The band of the symmetric C-H stretch of CH3 bonded to Al (3 modes per cell) at the reacting site after the step O-SiMe3* + [AlMe2(OiPr)]2 → O-Al2Me3(OiPr)2* + SiMe4 (earlier: SiMe3(NMe2) binds at O-H and loses NMe2 as HNMe2) on Q³ α-cristobalite SiO$_2$(101) surface (4.9 SiOH nm⁻²) (lateral cell size 1.6 nm²) was studied in r2SCAN+rVV10 (remark: such values missed their lab check in r2SCAN+rVV10; the product may have lower forms), where its harmonic wavenumber (intensity-weighted mean) equals 2985 cm-1, its anharmonic wavenumber (Morse estimate) equals 2856 cm-1 and its harmonic wavenumber with D in place of H equals 2144 cm-1.